Simulation summary

Calculations on the reaction O-H* + SiMe3(NMe2) → O-SiMe3* + HNMe2 (SiMe3(NMe2) = (dimethylamino)trimethylsilane) on methylated amorphous SiO2 (a model of SiOCH), with 2.8 Si-CH3 and 1.4 OH per nm² (1.45 nm² cell, gas at 10 Pa) with transition-state theory on ωB97M-V//r2SCAN+rVV10 (remark: not checked against measurements; one patch of a glass that a learned potential made; the slab may have a lower form) yield an Ea,des of the gaseous product at 250 °C (Arrhenius) of 0.34 eV and a log10 of the rate coefficient for desorption of the gaseous product in s⁻¹ at 250 °C of 12.4.